Calculated properties

Calculations on substitutional Si on the Ga site (Si_Ga) in AgMg2GaTe4 (space group I-42m, no. 121) with the study of a defect in HSE06 (with r2SCAN+rVV10's lattice and size correction) yield a Si donor level below the conduction band minimum (HSE06) of 0.53 eV, an acceptor transition level of the defect above the valence band maximum (HSE06) of 1.81 eV and a deepest defect transition level measured from the nearer of the VBM and CBM (HSE06) of 0.53 eV.